With rev-vdW-DF2, we obtain for the band of the N-C stretch of CH3 bonded to N (mixed with the skeletal bend at Hf bonded to three N and O; N-C stretch of CH2 bonded to C and N; the higher in wavenumber of 2 such; 2 modes per cell) at the reacting site before the step O-H* + O-Hf(NEtMe)3* → (O)2Hf(NEtMe)2* + HNEtMe (earlier: Hf(NEtMe)4 binds at O-H and loses NEtMe as HNEtMe) on amorphous SiO2 surface model (OH coverage = 4.1 nm⁻²) (1.5 nm² per periodic cell) (remark: not checked against measurements; one small patch, and a learned potential made the glass) an integrated IR absorption intensity per cell, polarised along the surface normal of 0.9 km/mol.
With rev-vdW-DF2, we obtain for the band of the wag of GeH2 bonded to two Si (mixed with the twist of GeH2 bonded to two Si; one mode per cell) at the reacting site before the step Cl* + H* → HCl(g) (with one atom from each of two neighbouring top atoms that aren't dimerised (SiH-Cl and GeH-H); each site atom also has an outer H) on otherwise H-covered Si(001)-2×1 (2.4 nm² cell) (remark: not checked against measurements) an integrated IR absorption intensity per cell, polarised along the surface normal of 0.0 km/mol.